Simulation summary

- In3Ga4AlN8 (P3m1, trigonal), neutral vacancy on the In sublattice (site 1 of 3), 48 atoms per supercell: TASK (remark: doubtful: the moment doesn't fit the electron count, so bands are partly filled on this k-mesh) net spin moment of the cell 2.842 μB, largest spin moment on one atom 0.689 μB
- Fe8Al (I4/mmm, tetragonal), neutral Al-on-Fe antisite (next to 2 Al and 12 Fe), 27 atoms per supercell: DFT-HSE06 (remark: doubtful) net spin moment of the cell 63.09 μB